With LAK on r2SCAN geometries, we obtain for an O atom (neighbours Ga at 1.89 Å (which has 4 O), Ga at 1.92 Å (4 O), In at 2.37 Å (6 O), In at 2.38 Å (4 O); 2.63 Å from the defect) at an O vacancy (charge +1; the missing O was bonded to 2 In and 1 Ga; nearest metals In at 2.0 Å, In at 2.1 Å, Ga at 2.3 Å, Ga at 3.5 Å and In at 3.8 Å) in melt-quenched amorphous InGaZnO₄ (quench rate 270 K/ps) (remark: a learned potential made the glass; this form is never the stable one in HSE06) a spin-up minus spin-down s-electron count in the atomic PAW sphere of 0.007 electrons and a p contribution to the atom's net spin in its projector augmented-wave (PAW) sphere of 0.053 electrons.